Computed values

Compound, Space group, System, Theory, Remark, Calculated VBM–CBM gap [eV], measured
monoclinic NaSn2Br5, C2/c, -, DD-r²SCANH with spin-orbit coupling, -, 3.71, -
Hg2WO4, C2/c, -, HSE06, -, 2.71, -
tetragonal TlSeH, I4/m, -, r2SCAN, -, 0.86, -
rhombohedral Na4CaSb2, R-3m, start: r²SCAN, GW (G₀W₀@r²SCAN), -, 1.79, -
tetragonal Ba2ZnF6, I4/m, -, HSE06, -, 7.65, -
Na3LaS3, I4132, -, r2SCAN, -, 2.61, -
Li3H2F, Immm, -, HSE06, -, 5.60, -
hexagonal LuCuO2, P6_3/mmc, -, r2SCAN, -, 2.76, -
trigonal CaCd2Br6, P-31m, -, HSE06, -, 4.29, -
monoclinic Pr4Sc3Rh5O18, P2_1, -, HSE06, 4f levels left out, 2.57, -
rhombohedral CsF3 (caesium trifluoride), R-3m, -, DD-r²SCANH with spin-orbit coupling, -, 6.00, -
sulvanite-type copper tantalum sulfide, P-43m, -, HSE06, -, 2.97, band gap = 2.75 eV (sulvanite)